| Formula | Case | Functional | Remark | Result |
|---|---|---|---|---|
| V_O defect in amorphous In-Ga-Zn oxide, In/Ga/Zn = 2/1/1 | sample #1 (171 atoms), Fermi level at the CBM, relative to ½O2 | DD-PBE0 | a learned potential made the glass; not checked against measurements; corrected for the glass's own relaxation | lowest defect formation energy over all sites, charge state +2 2.87 eV |
| interstitial H in amorphous In-Ga-Zn oxide (In:Ga:Zn = 4:1:1) | 174-atom sample no. 7, Fermi level at the conduction band minimum, against ½H2 | HSE06 (relaxed in HSE06) | a learned potential made the glass; not checked against measurements; corrected for the glass's own relaxation | lowest defect formation energy over all sites, charge state +1 -1.21 eV |
| an O vacancy in amorphous In-Ga-Zn oxide (In:Ga:Zn = 1:4:1) | 174-atom sample no. 7, Fermi level at the conduction band minimum, against ½O2 | r²SCAN | a learned potential made the glass; not checked against measurements | lowest defect formation energy over all sites, charge state +2 2.69 eV; lowest defect formation energy over all sites, charge state 0 2.99 eV |
| interstitial H in amorphous In-Ga-Zn oxide (In:Ga:Zn = 1:1:4) | 156-atom sample no. 2, Fermi level at the conduction band minimum, against ½H2 | HISS | a learned potential made the glass; not checked against measurements; includes a lasting rearrangement of the glass | ΔEf of OH adjacent to two trapped electrons at its lowest-energy site (q = -1) 0.06 eV |
| oxygen vacancy in amorphous mixed Ga–Zn oxide, metal ratio Ga:Zn = 2:1 | average over samples, Fermi energy at the conduction band bottom, with respect to ½O2 | HSE06 | a learned potential made the glass; not checked against measurements | lowest defect formation energy over all sites, charge state +2 3.37 eV; lowest defect formation energy over all sites, charge state 0 2.78 eV |
| interstitial H in non-crystalline In-Zn oxide of metal ratio In:Zn = 1:1 | sample #5 (162 atoms), Fermi level at the CBM, relative to ½H2 | HISS | a learned potential made the glass; not checked against measurements | lowest defect formation energy over all sites, charge state +1 -1.13 eV; minimum E_form over sites (q = -1, non-hydride structures omitted at q = -1) 0.36 eV; ΔEf of OH adjacent to two trapped electrons at its lowest-energy site (q = -1) 0.28 eV |
| H at an interstitial site in amorphous In-Ga-Zn oxide (In:Ga:Zn = 1:3:2 at. ratio) | sample #5 (168 atoms), Fermi level at the CBM, relative to ½H2 | HSE06 (relaxed in HSE06) | a learned potential made the glass; not checked against measurements; includes a lasting rearrangement of the glass | ΔEf of OH adjacent to two trapped electrons at its lowest-energy site (q = -1) 0.27 eV |
| amorphous Ga2O3 containing an H_i defect | sample #3 (180 atoms), Fermi level at the CBM, relative to ½H2 | r²SCAN | a learned potential made the glass; not checked against measurements | lowest defect formation energy over all sites, charge state +1 -0.41 eV; minimum E_form over sites (q = -1, non-hydride structures omitted at q = -1) 0.59 eV |
| an O vacancy in amorphous InGaZnO4 of low density (4.75 g/cm³) | 168-atom sample no. 7, Fermi level at the conduction band minimum, against ½O2 | HSE06 (relaxed in HSE06) | a learned potential made the glass; not checked against measurements | lowest defect formation energy over all sites, charge state +2 2.85 eV; lowest defect formation energy over all sites, charge state 0 2.45 eV |
| interstitial H in amorphous In-Ga-Zn oxide (In:Ga:Zn = 2:1:2) | 161-atom sample no. 7, Fermi level at the conduction band minimum, against ½H2 | HSE06 | a learned potential made the glass; not checked against measurements; includes a lasting rearrangement of the glass | ΔEf of OH adjacent to two trapped electrons at its lowest-energy site (q = -1) -0.24 eV |
| H at an interstitial site in amorphous In-Ga-Zn oxide (In:Ga:Zn = 2:3:1 at. ratio) | sample #8 (174 atoms), Fermi level at the CBM, relative to ½H2 | HISS | a learned potential made the glass; not checked against measurements | lowest defect formation energy over all sites, charge state +1 -0.68 eV; minimum E_form over sites (q = -1, non-hydride structures omitted at q = -1) 0.19 eV; ΔEf of OH adjacent to two trapped electrons at its lowest-energy site (q = -1) -0.37 eV |
| oxygen vacancy in amorphous mixed Ga–Zn oxide, metal ratio Ga:Zn = 1:2 | sample #2 (156 atoms), Fermi level at the CBM, relative to ½O2 | HISS | a learned potential made the glass; not checked against measurements; corrected for the glass's own relaxation | lowest defect formation energy over all sites, charge state 0 3.44 eV |
| an O vacancy in amorphous In-Ga oxide (In:Ga = 1:1) | 180-atom sample no. 8, Fermi level at the conduction band minimum, against ½O2 | DD-PBE0 | a learned potential made the glass; not checked against measurements | lowest defect formation energy over all sites, charge state 0 2.57 eV |
| an O vacancy in amorphous Ga-Zn oxide (Ga:Zn = 5:1) | 174-atom sample no. 8, Fermi level at the conduction band minimum, against ½O2 | HSE06 | a learned potential made the glass; not checked against measurements | lowest defect formation energy over all sites, charge state +2 3.35 eV; lowest defect formation energy over all sites, charge state 0 2.97 eV |
| interstitial H in non-crystalline In-Zn oxide of metal ratio In:Zn = 1:5 | sample #2 (150 atoms), Fermi level at the CBM, relative to ½H2 | DD-PBE0 | a learned potential made the glass; not checked against measurements | lowest defect formation energy over all sites, charge state +1 -0.98 eV; minimum E_form over sites (q = -1, non-hydride structures omitted at q = -1) 0.85 eV; ΔEf of OH adjacent to two trapped electrons at its lowest-energy site (q = -1) 0.80 eV |
| oxygen vacancy in amorphous mixed In–Zn oxide, metal ratio In:Zn = 1:3 | sample #6 (153 atoms), Fermi level at the CBM, relative to ½O2 | HSE06 (relaxed in HSE06) | a learned potential made the glass; not checked against measurements | lowest defect formation energy over all sites, charge state +2 1.52 eV; lowest defect formation energy over all sites, charge state 0 2.59 eV |
| H at an interstitial site in amorphous In-Ga-Zn oxide (In:Ga:Zn = 1:3:6 at. ratio) | sample #8 (154 atoms), Fermi level at the CBM, relative to ½H2 | DD-PBE0 | a learned potential made the glass; not checked against measurements; includes a lasting rearrangement of the glass | ΔEf of OH adjacent to two trapped electrons at its lowest-energy site (q = -1) -0.20 eV |
| oxygen vacancy in amorphous mixed In–Ga oxide, metal ratio In:Ga = 2:1 | average over samples, Fermi energy at the conduction band bottom, with respect to ½O2 | HSE06 | a learned potential made the glass; not checked against measurements | lowest defect formation energy over all sites, charge state +2 1.31 eV; lowest defect formation energy over all sites, charge state 0 2.34 eV |
| an O vacancy in amorphous In-Ga-Zn oxide (In:Ga:Zn = 3:2:1) | 174-atom sample no. 7, Fermi level at the conduction band minimum, against ½O2 | HSE06 | a learned potential made the glass; not checked against measurements | lowest defect formation energy over all sites, charge state +2 2.23 eV; lowest defect formation energy over all sites, charge state 0 2.46 eV |
| V_O defect in amorphous In-Ga-Zn oxide, In/Ga/Zn = 1/2/1 | average over samples, Fermi energy at the conduction band bottom, with respect to ½O2 | DD-PBE0 | a learned potential made the glass; not checked against measurements | lowest defect formation energy over all sites, charge state +2 3.31 eV; lowest defect formation energy over all sites, charge state 0 2.60 eV |
| H at an interstitial site in amorphous In-Ga-Zn oxide (In:Ga:Zn = 2:1:3 at. ratio) | sample #3 (162 atoms), Fermi level at the CBM, relative to ½H2 | HSE06 | a learned potential made the glass; not checked against measurements; includes a lasting rearrangement of the glass | ΔEf of OH adjacent to two trapped electrons at its lowest-energy site (q = -1) 0.22 eV |
| an O vacancy in amorphous In-Ga-Zn oxide (In:Ga:Zn = 5:1:3) | mean over samples, Fermi level at the conduction band minimum, against ½O2 | HISS | a learned potential made the glass; not checked against measurements | lowest defect formation energy over all sites, charge state +2 2.36 eV; lowest defect formation energy over all sites, charge state 0 2.69 eV |
| interstitial H in non-crystalline In-Zn oxide of metal ratio In:Zn = 2:1 | sample #8 (168 atoms), Fermi level at the CBM, relative to ½H2 | r²SCAN | a learned potential made the glass; not checked against measurements | minimum E_form over sites (q = -1, non-hydride structures omitted at q = -1) 1.19 eV |
| interstitial H in amorphous In-Ga-Zn oxide (In:Ga:Zn = 1:1:2) | 162-atom sample no. 3, Fermi level at the conduction band minimum, against ½H2 | HSE06 | a learned potential made the glass; not checked against measurements | lowest defect formation energy over all sites, charge state +1 -0.87 eV; minimum E_form over sites (q = -1, non-hydride structures omitted at q = -1) 1.01 eV |
| interstitial H in non-crystalline In-Ga oxide of metal ratio In:Ga = 1:5 | sample #5 (180 atoms), Fermi level at the CBM, relative to ½H2 | HISS | a learned potential made the glass; not checked against measurements; includes a lasting rearrangement of the glass | ΔEf of OH adjacent to two trapped electrons at its lowest-energy site (q = -1) -0.05 eV |
| V_O defect in amorphous In-Ga-Zn oxide, In/Ga/Zn = 3/1/1 | sample #4 (168 atoms), Fermi level at the CBM, relative to ½O2 | r²SCAN | a learned potential made the glass; not checked against measurements | lowest defect formation energy over all sites, charge state +2 1.53 eV; lowest defect formation energy over all sites, charge state 0 2.59 eV |
| H at an interstitial site in amorphous In-Ga-Zn oxide (In:Ga:Zn = 2:2:1 at. ratio) | sample #2 (168 atoms), Fermi level at the CBM, relative to ½H2 | HSE06 | a learned potential made the glass; not checked against measurements | lowest defect formation energy over all sites, charge state +1 -1.36 eV; minimum E_form over sites (q = -1, non-hydride structures omitted at q = -1) 0.25 eV; ΔEf of OH adjacent to two trapped electrons at its lowest-energy site (q = -1) -0.08 eV |
| V_O defect in amorphous In-Ga-Zn oxide, In/Ga/Zn = 5/1/6 | sample #2 (162 atoms), Fermi level at the CBM, relative to ½O2 | HISS | a learned potential made the glass; not checked against measurements; corrected for the glass's own relaxation | lowest defect formation energy over all sites, charge state +2 2.39 eV |
| amorphous In2O3 containing an H_i defect | sample #4 (180 atoms), Fermi level at the CBM, relative to ½H2 | HSE06 | a learned potential made the glass; not checked against measurements | lowest defect formation energy over all sites, charge state +1 -1.73 eV; minimum E_form over sites (q = -1, non-hydride structures omitted at q = -1) 0.62 eV |
| oxygen vacancy in amorphous mixed Ga–Zn oxide, metal ratio Ga:Zn = 1:5 | sample #7 (150 atoms), Fermi level at the CBM, relative to ½O2 | r²SCAN | a learned potential made the glass; not checked against measurements; corrected for the glass's own relaxation | lowest defect formation energy over all sites, charge state +2 2.24 eV |
| interstitial H in non-crystalline In-Zn oxide of metal ratio In:Zn = 5:1 | sample #3 (174 atoms), Fermi level at the CBM, relative to ½H2 | HISS | a learned potential made the glass; not checked against measurements | lowest defect formation energy over all sites, charge state +1 -1.39 eV; minimum E_form over sites (q = -1, non-hydride structures omitted at q = -1) 0.44 eV |
| interstitial H in non-crystalline In-Zn oxide of metal ratio In:Zn = 1:2 | sample #3 (156 atoms), Fermi level at the CBM, relative to ½H2 | DD-PBE0 | a learned potential made the glass; not checked against measurements; includes a lasting rearrangement of the glass | ΔEf of OH adjacent to two trapped electrons at its lowest-energy site (q = -1) -0.42 eV |